Simulation summary

r2SCAN+rVV10 gives the C(110) (diamond type)–Tl(0001) interface (remark: this method failed its lab check) a work of separation of 1.67 J/m², a W_adh (upper limit 2 × metal surface energy) of 0.94 J/m² and a contact angle (CA) of 0 °. r²SCAN gives crystalline AlRu on amorphous Al2O3, with 4.5 O/nm² at the interface (remark: a learned potential made the glass) a vacuum work function of the separated metal slab of 4.924 eV and a work of adhesion Wad for rigid separation of 2.261 J/m². r2SCAN+rVV10 gives Fm-3m CeO2(110) on Cc Cu2SnS3(010) a work of separation of 1.46 J/m², a minimum atom–atom distance between film and substrate of 1.96 Å and an interface dipole of -1.74 eV. r2SCAN+rVV10 with HSE06 band edges predicts that the enargite-type Cu3PSe4(110)/orthorhombic ScAlN2(010) [wurtzite (10-10)] heterointerface has a valence band discontinuity ΔEv (positive if higher in Cu3PSe4) of 1.23 eV and a conduction band discontinuity ΔEc (positive if higher in Cu3PSe4) of -1.91 eV. r2SCAN+rVV10 predicts that the Sr-terminated orthorhombic perovskite-structured SrHfO3(010)–V(110) interface has an interface spacing of 2.39 Å. r2SCAN+rVV10 with HSE06 band edges gives the monoclinic LaVO4(010)/tetragonal CdGeAs2(110) heterointerface a valence band discontinuity ΔEv (positive if higher in LaVO4) of -4.02 eV and a conduction band discontinuity ΔEc (positive if higher in LaVO4) of 0.65 eV. r2SCAN with hybrid band edges gives an amorphous Ga0.9Hf0.1O1.55/InP gate stack (remark: a learned potential made the glass; this method failed its lab check) a conduction-band offset ΔEc (barrier for electrons) of 0.848 eV and a valence-band offset ΔEv (barrier for holes) of 2.694 eV. r²SCAN gives Tl on ZnO(0001) an energy per unit interface area of 0.90 J/m². r2SCAN with hybrid band edges predicts that an amorphous Al0.7B0.3O1.5/4H-SiC gate stack (remark: a learned potential made the glass) has a valence-band offset ΔEv (barrier for holes) of 3.363 eV. r2SCAN+rVV10 predicts that P21/m Nb2Se3(10-1) on Fm-3m PbTe(100) (remark: this method failed a lab check: work of separation) has a work of separation of 0.41 J/m². r2SCAN+rVV10 predicts that Rh(001) on NaCl(001) (rock salt structure) (remark: this method failed a lab check: a work of adhesion's change between two substrates) has a work of separation of 0.63 J/m², a W_adh (upper limit 2 × metal surface energy) of 0.63 J/m² and a contact angle (CA) of 143 °. r2SCAN+rVV10 with HSE06 band edges gives Pmmn Cu3Sn(001) on P4/nmm LaSF(001) (remark: this method failed a lab check: a barrier's change between two metals on one substrate) an n-type Schottky barrier of -0.05 eV and a p-type Schottky barrier of 2.41 eV. r2SCAN+rVV10 with HSE06 band edges predicts that the apatite Ca5P3O12F(11-20)/cubic Si(111) heterointerface has a valence band discontinuity ΔEv (positive if higher in Ca5P3O12F) of -3.54 eV and a conduction band discontinuity ΔEc (positive if higher in Ca5P3O12F) of 2.89 eV. r2SCAN+rVV10 predicts that cubic CoSi(110) deposited on rhombohedral LiTaO3(11-20) has a minimum atom–atom distance between film and substrate of 1.67 Å and an interface dipole of 1.13 eV. r2SCAN+rVV10 predicts that orthorhombic Si2CN4(100) deposited on cubic FeCo(110) (remark: an idealized interface; this method failed its lab check) has a relaxed-ion inverse interface capacitance of -2.2 m²/F and an additional equivalent oxide thickness (EOT) including ionic relaxation of -0.8 Å. r2SCAN+rVV10 gives amorphous SiO2 deposited on Si(111), slab 2 of 3 (remark: an idealized interface; not checked against measurements) an inverse areal capacitance of the interface with ions held fixed of 4.6 m²/F and an EOT increase with ions held fixed of 1.6 Å. r2SCAN+rVV10 with HSE06 band edges predicts that the γ-AgI(110)/tetragonal HgCdTe2(100) [zincblende (110)] heterointerface, lattice match 4 (remark: this method missed its lab check) has a valence band discontinuity ΔEv (positive if higher in AgI) of -0.28 eV and a conduction band discontinuity ΔEc (positive if higher in AgI) of 1.57 eV. r2SCAN with HSE06 band edges gives the YGa/AlGaN2(10-10) interface (remark: this method failed its lab check) an n-type Schottky barrier of 1.92 eV and a p-type Schottky barrier of 2.27 eV. r2SCAN+rVV10 predicts that cubic Cu3Au(100) deposited on tetragonal WO3(001) (remark: this method failed a lab check: work of separation) has a work of separation of 1.13 J/m². r2SCAN+rVV10 gives MoSi2-type TaNi2(001) deposited on tetragonal Nb3B2(100) a work of separation of 5.35 J/m², a minimum atom–atom distance between film and substrate of 2.07 Å and a ΔΦ (TaNi2 relative to Nb3B2) of 0.65 eV. r2SCAN with HSE06 band edges predicts that ScPt on Ge(001) (remark: this method failed its lab check) has an n-type Schottky barrier of 0.28 eV and a p-type Schottky barrier of 0.37 eV. r²SCAN gives Mo2C on H-terminated diamond(110) an energy per unit interface area of 2.31 J/m². r2SCAN+rVV10 with HSE06 band edges gives I41/amd In2S3(001) on P43212 SiO2(001) a valence band discontinuity ΔEv (positive if higher in In2S3) of 1.79 eV and a conduction band discontinuity ΔEc (positive if higher in In2S3) of -3.87 eV. r2SCAN+rVV10 with HSE06 band edges predicts that the hexagonal Al5C3N(0001)/zircon-type ZrSiO4(100) heterointerface has a valence band discontinuity ΔEv (positive if higher in Al5C3N) of 4.20 eV and a conduction band discontinuity ΔEc (positive if higher in Al5C3N) of 0.01 eV.